crystal, symmetry, theory, result, experiment
Pb2As2O7, C2/m, r2SCAN shifted to the HSE06 gap, refractive index n for 589 nm light polarised almost normal to the a–b plane 1.95; refractive index nb at 589 nm 2.01; n(589 nm) at 8° from the a axis 2.02, Pb2As2O7 (P-1): refractive index 2.03 (at 589 nm)
Cs3LaY2Se6, C2/m, r2SCAN+rVV10 shifted to the HSE06 gap, refractive index at 589 nm normal to the ab plane 2.33; refractive index nb at 589 nm 2.42; index of refraction for a-polarized light (589 nm) 2.42, -